compound  symmetry  system  theory  remark  result
Mn4Co5Cu3Al4  P-43m  -  r²SCAN  doubtful: it includes the strain energy of another functional's geometry  mixing energy relative to MnCo2Al and MnCu2Al in the Fm-3m structure -2.805 meV atom⁻¹
marcasite-type NiSe2(100) surface  Pnnm  slab thickness = 7.3 Å  PBEsol+DMFT  -  highest long-lived on-site d-electron moment in the paramagnetic (PM) phase 0.343 μB; maximum equal-time d-shell moment 1.083 μB; quasiparticle mass enhancement 1/Z 1.620